Simulation summary

According to DFT (LDA), m-phase HfO2 with P21/c symmetry (clamped to the polar phase's (001) plane at 0% biaxial strain, in its own lowest orientation) (remark: not checked against measurements) has an energy relative to the polar Pca21 film of -44.7 meV per formula unit.